{"formula": "diamond cubic Si", "sg": "Fd-3m", "case": "Ta on Si's site, net spin 1 μB at charge 0 and 2 μB at charge -1", "xc": "HISS", "mass-weighted displacement ΔQ between the charge states (0/-1) [amu^½ Å]": 0.61, "largest displacement of an atom between the charge states (0/-1) [Å]": 0.02}
{"formula": "beta-trisilicon tetranitride", "sg": "P63/m", "case": "Hg on the Si site, total magnetic moment 1 μB for q = -1 and 0 μB for q = -2", "xc": "HISS", "mass-weighted displacement ΔQ between the charge states (-1/-2) [amu^½ Å]": 1.47, "largest displacement of an atom between the charge states (-1/-2) [Å]": 0.09}
{"formula": "m-hafnium dioxide", "case": "interstitial H atom, total magnetic moment 1 μB for q = 0 and 0 μB for q = -1", "xc": "hybrid DFT (HSE06)", "remark": "one charge is never the lowest (negative U)", "mass-weighted displacement ΔQ between the charge states (0/-1) [amu^½ Å]": 3.58, "largest displacement of an atom between the charge states (0/-1) [Å]": 0.56}